First-principles data

| formula | space group | case | functional | remark | result |
|---|---|---|---|---|---|
| V_N + H near the Si3N4/Si(001) interface | - | 0.1 Å into the Si from interface 1 | r²SCAN | one site in one model; includes a wider rearrangement of the stack; not checked against measurements | binding energy (positive if bound) relative to interstitial H 4.3 Å into the amorphous Si3N4 (Fermi level at the VBM of Si) 0.78 eV; binding energy (positive if bound) relative to interstitial H 4.3 Å into the amorphous Si3N4 (Fermi level at mid-gap of Si) 1.26 eV; binding energy (positive if bound) relative to interstitial H 4.3 Å into the amorphous Si3N4 (Fermi level at the CBM of Si) 1.43 eV |
| amorphous InGaZnO4 quenched at 270 K/ps | - | O atom (neighbours Ga at 1.78 Å (which has 4 O), Zn at 1.91 Å (4 O), Zn at 2.03 Å (3 O); 2.67 Å from the defect) at an O vacancy holding one H (charge -1; as H on metal; the missing O was bonded to 1 In, 1 Ga and 2 Zn; nearest metals Zn at 1.8 Å, In at 2.0 Å, Ga at 2.2 Å, Zn at 2.3 Å and In at 3.4 Å) | r2SCAN ΔSCF | not checked against measurements; a learned potential made the glass; it may ionize in a larger cell; metals trap two of the electrons, and in HSE06 such forms are almost never as stable as charge +1; includes a lasting rearrangement of the glass; without the cell's charged background, about 0.2 eV higher per unit of positive charge | core-level O 1s binding-energy shift (relative to its element's mean in the defect-free film) -0.25 eV |
| reaction Au(N2)(g) + e⁻ → Au(g) + N2⁺(g) + 2e⁻ | - | - | ωB97M-V//ωB97X-D3(BJ) | not checked against measurements; unsure, as CCSD(T) disagrees | thermochemical threshold energy at 0 K 15.98 eV |
| monoclinic HfO2 | P21/c | interstitial Rh, net spin 1 μB at charge 0 and 0 μB at charge -1 | HISS | one charge is never the lowest (negative U); this method missed its lab check | transition level above valence band (0/-1) 4.96 eV; transition level below conduction band (0/-1) 1.61 eV |
| the reaction Ti(N(CH3)2)(NH2)(Cp)* → Ti(HN(CH3)2)Cp(NH)* on N/Ti-terminated TiN(100) | - | - | harmonic transition-state theory on RPBE//rev-vdW-DF2 | further bonds break past the saddle | log10 of the forward rate constant in s⁻¹ (200 °C) -3.2; log10 of the forward rate constant in s⁻¹ (300 °C) -0.3; log10 of the forward rate constant in s⁻¹ (400 °C) 1.8; log10 of the backward rate constant in s⁻¹ (300 °C) 6.9 |
| amorphous Si3N4 | - | one H2 molecule, at one cell's lowest site, centred 2.47 Å from the nearest atom of the undisturbed glass, closest contact H to Si 2.44 Å | r2SCAN on r2SCAN+rVV10 geometries | not checked against measurements; a learned potential made the glass; for the intact gas, which may also react with the glass | solution energy (from the free gas, negative if bound) 0.12 eV |
| gas-phase silylation MoCp(CO)2(NO) + SiH4 → Mo(SiH3)(CO)2(NO) + CpH | - | - | ωB97X-D3(BJ) | - | reaction entropy at 298 K and 1 bar 40.7 J/(mol K); zero-point contribution to the reaction enthalpy 0.8 kJ/mol |
| the reaction CO2* → CO* + O* on Mo(321) | - | - | harmonic transition-state theory on RPBE//rev-vdW-DF2 | - | log10 of the forward rate constant in s⁻¹ (200 °C) 8.4; log10 of the forward rate constant in s⁻¹ (300 °C) 9.2; log10 of the forward rate constant in s⁻¹ (400 °C) 9.8; log10 of the backward rate constant in s⁻¹ (300 °C, per site at unit coverages) -2.6; log10 of the reaction probability per collision from the gas (300 °C) 0.0 |
| bare tetragonal W2N(001), of the β-Mo2N type | - | reaction SiMe3(NMe2) → C5H14NSi* + H* (by C-H scission, on the surface's metal atoms; SiMe3(NMe2) = (dimethylamino)trimethylsilane), 1.46 nm² cell, gas at 10 Pa | transition-state theory on r2SCAN+rVV10 | this method missed its lab check on sticking probabilities; a structure isn't fully relaxed; the slab has a lower form | Arrhenius activation energy of the reaction from the adsorbed state (250 °C) 0.33 eV; log10 of the prefactor of the reaction from the adsorbed state in s⁻¹ (250 °C) 12.2; log10 of the rate constant of the reaction from the adsorbed state in s⁻¹ (250 °C) 9.0; log10 of the reverse rate constant in s⁻¹ (250 °C) -2.6; log10 of the reaction probability per collision (250 °C) 0.0 |
| gas-phase reaction Al(CH3)3 + SiF(OH)(OSiH3)2 → Al(OSiF(OSiH3)2)(CH3)2 + CH4 | - | second reactant: a molecular model of a silanol beside a fluoride; surface modeled: silica | CCSD(T)//ωB97X-D3(BJ) | not checked against measurements; the new group bends back onto the metal, which a surface may not allow | reaction enthalpy at 298 K -178.8 kJ/mol |
| rock salt Al0.75Sc0.25N with Ga on 33.3% of the cation sites | - | stress-free, one quasi-random Al20Ga16Sc12N48 cell | PBEsol | the same calculation in r2SCAN+rVV10 missed its lab check | energy relative to the wurtzite phase 254.9 meV per formula unit |
| cubic GaAs | - | As interstitial, in its lowest form at each charge | r²SCAN | - | relaxation volume (charge +1, Fermi level at the valence band top) 31.3 Å³; relaxation volume (charge +1, Fermi level at the conduction band bottom) 49.0 Å³; slope of the formation energy with tensile biaxial strain in the (001) plane (charge +1, Fermi level at the valence band top, minimum over orientations) -231 meV/%; slope of the formation energy with tensile biaxial strain in the (001) plane (charge +1, Fermi level at the valence band top, maximum over orientations) -23 meV/%; slope of the formation energy with tensile strain under uniaxial stress along [110] (charge +1, Fermi level at the valence band top, minimum over orientations) -121 meV/%; slope of the formation energy with tensile strain under uniaxial stress along [110] (charge +1, Fermi level at the valence band top, maximum over orientations) -6 meV/% |